Calculated properties

PBEsol predicts that tetragonal TiVC2 (P4/mmm, #123) has a bulk elastic modulus of 296 GPa. PET-OMAD-S (machine-learned potential) gives CdCl2 (Pnnm) a bulk elastic modulus of 35 GPa. PBEsol predicts that L21 NbRu2Al (at a pressure of 12 GPa) has a bulk elastic modulus of 302 GPa. PET-MAD-S 1.6 (machine-learned potential) gives tetragonal TiTaRhAl (P4mm, #99) a bulk elastic modulus of 162 GPa.